Task: estimate the r²SCAN+rVV10 result for a surface Mo atom (bonded to 10 Mo, and to 2 C and Ru of the adsorbate; 0.1 Å below the adsorbate-free surface's top heavy atom) beside intact adsorbed tricarbonyl(1,3-cyclohexadiene)ruthenium on adsorbate-free Mo(110) (adsorbed at a surface density of 0.89 × 10¹⁴ per cm²).
Answer: length of the shortest molybdenum–molybdenum bond 2.63 angstrom, longest Mo-Mo bond distance 3.21 angstrom, shortest surface–adsorbate Mo–C distance 2.17 angstrom, distance from Mo to its farthest bonded C neighbour in the adsorbate 2.18 angstrom and molybdenum–ruthenium bond distance to the adsorbate 2.74 angstrom